Simulation summary

r2SCAN meta-GGA run on Sc2S3 (P21/m, No. 11) finished: average ε∞ = 6.579, long-wavelength index of refraction (isotropic average) = 2.565